Computed values

HfZrC2 [P4/mmm, tetragonal] was studied in PBEsol (remark: without LO-TO splitting), where its highest zone-center phonon equals 564 cm⁻¹.
ScGaAl2N4 [Cm, monoclinic] (under 10 GPa) was studied in PBE, where its lattice constant a equals 11.63 Å, its lattice constant b equals 3.190 Å, its lattice constant c equals 5.526 Å, its density equals 4.134 g/cm³, its mean distance to the nearest neighbour equals 1.902 Å and its shortest distance from Al to its first shell of neighbours equals 1.858 Å.
Within PBE0, wurtzite cadmium(II) selenide [P63mc, hexagonal] is found to have a calculated band gap of 1.92 eV. In the lab, it shows a band gap of 1.7 eV (hexagonal).
Within PBEsol, Al5InN4As2 [Cm, monoclinic] (+2.4% uniaxial deformation along [001], cell otherwise fixed) is found to have a mean distance to the nearest neighbour of 2.039 Å, a shortest distance from In to its first shell of neighbours of 2.146 Å and a longest distance from In to its first shell of neighbours of 2.184 Å.